Simulation summary

atomic fluorine incorporated interstitially just below the Si-terminated (10-12) facet of TaSi2, the most weakly bound atom of an adsorbed layer of 4.9 F atoms/nm² (5 per cell), with the others left on the surface, most stable site 2.15 to 4.3 Å deep by r2SCAN+rVV10 on rescaled rev-vdW-DF2 geometries (remark: the same calculation in rev-vdW-DF2 missed its lab check on pure metals; a host atom moved far off its site) => energy relative to the F adatom 3.74 eV